Calculated properties

BNbRu in Pmma, No. 51 / r2SCAN / magnetic moment 0.0 μB/atom
BaSbSc in I4/mmm, No. 139 / PBE / magnetic moment 0.3 μB/atom
Ge₂Ir₂Lu in I4/mmm, No. 139 / r2SCAN+rVV10 / magnetic moment 0.0 μB/atom
A15 Mo₃Si in Pm3̄n, No. 223 / r2SCAN / magnetic moment 0.0 μB/atom
F₄NaTm in I4₁/amd, No. 141 / r2SCAN (remark: 4f moments left out) / magnetic moment 0.0 μB/atom
F₆NiZn in P2₁/c, No. 14 / r2SCAN+rVV10 / magnetic moment 0.0 μB/atom
Ac₃In in Pm3̄m, No. 221 / r2SCAN+rVV10 / magnetic moment 0.0 μB/atom
Al₇Cu₃Ni in Cm, No. 8 / r2SCAN / magnetic moment 0.0 μB/atom
InOCl in Pmmn / vdW-DF-cx / magnetic moment 0.0 μB/atom
YAcS2 in R-3m / r2SCAN / magnetic moment 0.0 μB/atom
AlGaPt in R3̄m, No. 166 / r2SCAN / magnetic moment 0.0 μB/atom
Ag₂Br₆Zr in R3̄, No. 148 / r2SCAN+rVV10 / magnetic moment 0.0 μB/atom